Be3 F9 K1 Mg1 (R3, rhombohedral) by G0W0@r²SCAN (without spin-orbit coupling, for such light atoms) → computed minimum direct band gap (G0W0+SOC) 12.86 eV, lowest direct bandgap relative to the fundamental bandgap (one-shot GW with spin-orbit interaction) 0.05 eV
Br3 Cl1 Cs2 Pd1 (Amm2, orthorhombic), temperature: 300 by Boltzmann equation in PET-MAD, on a structure that the potential relaxed and DFT didn't → wave-like tunneling fraction of κL at room temperature from the Boltzmann transport equation with a machine learning potential 18 %, four-phonon scattering rate normalized to the total rate for heat-carrying phonons at room temperature (BTE with MLP force constants) 14 %, MFP below which phonons contribute 50% of κ_lat at room temperature (ML potential, BTE) 8.2 nm, aa component of the lattice thermal conductivity tensor at room temperature (phonon Boltzmann equation, ML interatomic potential) 0.43 W/m-K, κ_lat along the b axis at room temperature from the phonon Boltzmann equation with a machine-learned potential 0.34 W/m-K, phonon thermal conductivity along the c axis at room temperature from the BTE with an ML potential 0.38 W/m-K
Lu1 Pd1 Zn2 (Fm3̄m, cubic) by r2SCAN → formation enthalpy -0.51 eV per atom
Co1 Ga2 Gd1 (Cmmm, orthorhombic) by r2SCAN → volume per atom 18.1 Å^3/atom
Cl9 Cu2 K1 Mo2 (P1, triclinic) by r2SCAN → largest atomic magnetic moment 1.80 Bohr magnetons, net magnetization 0.00 T, energy by which FM order is favored over the best competing order -144 meV per magnetic atom
I9 Mo2 Rb3 (R3m, rhombohedral) by r2SCAN → net spin moment 0.00 μB/atom
Y3GaC (Pm-3m), (210) surface by r2SCAN → surface energy γ 1.44 J/m^2
Br2 Cl6 I1 Sb1 (C2, monoclinic) by r²SCAN+D4 → formation enthalpy -0.57 eV per atom
Ba2TiSnO6 (Fm-3m) by HSEsol → computed VBM–CBM gap 4.80 eV
Au1 Rb2 Sn1 (P4̄m2, tetragonal) by r2SCAN → formation enthalpy -0.32 eV per atom
I4 Mn1 Na2 (Pbam, orthorhombic) by r²SCAN+U+rVV10 → volume per atom 33.6 Å^3/atom
Ba2 Cr1 Mo1 O6 (I4/mmm, tetragonal) by r²SCAN+U → formation enthalpy -2.69 eV per atom
Cs1 Sc1 Sn2 Te6 (P1, triclinic) by HSEsol → computed VBM–CBM gap 1.58 eV
Al1 Ba2 Cu1 Mn2 P4 (Pccm, orthorhombic) by r2SCAN → net spin moment 0.00 μB/atom
B1 Ba1 F7 Zn1 (P2₁, monoclinic) by r²SCAN+rVV10 → volume per atom 12.6 Å^3/atom
Ba1 Co1 La2 O5 (I4/mcm, tetragonal) by PBE → formation enthalpy -2.63 eV per atom
Co6H (P-3m1) by r2SCAN → volume per atom 9.7 Å^3/atom
bismuth nickelate (R3c, rhombohedral) by r²SCAN+U+rVV10 → formation enthalpy -1.15 eV per atom
F3 Na1 O2 Tl2 (R3̄m, rhombohedral) by r²SCAN+rVV10 → crystal density 7.67 g/cc, atomization energy per atom 3.50 eV per atom
Ca1 Fe1 La1 O4 (Aem2, orthorhombic) by r²SCAN+U → net spin moment 0.00 μB/atom
Na2 O4 Pd3 (Immm, orthorhombic) by HSE06 → volume per atom 12.2 Å^3/atom
alpha-CrF4 (P42/mnm) by r²SCAN+rVV10 → net spin moment 0.00 μB/atom
Al1 Ba2 Li1 O4 (Cmc2₁, orthorhombic) by PBE → volume per atom 15.4 Å^3/atom
Cd2 K2 O3 (P2₁/c, monoclinic) by PBE → crystal density 4.38 g/cc, E_hull (compound itself excluded from the hull) -9 meV/atom, atomization energy per atom 2.92 eV per atom
Hf2 Lu1 O8 Ta1 (P2/c, monoclinic) by r2SCAN → volume per atom 11.5 Å^3/atom
Rb2 Te2 Zn1 (Ibam, orthorhombic) by r2SCAN → computed VBM–CBM gap 2.58 eV
dizirconium carbide (Pa3̄, cubic) by PBE → net spin moment 0.00 μB/atom
K2 Mo1 Nb2 O9 (P1, triclinic) by r2SCAN → computed VBM–CBM gap 1.84 eV
TlCd(NO2)3 (R3) by r2SCAN → net spin moment 0.00 μB/atom
Tl2TeCl6 (Fd-3m) by r²SCAN+rVV10 → computed VBM–CBM gap 3.62 eV
silicon diphosphide (R3̄m, rhombohedral) by r²SCAN+rVV10 → net spin moment 0.00 μB/atom
B6 Cr1 W2 (Cmcm, orthorhombic), no spin by PBE → bulk modulus K 294 GPa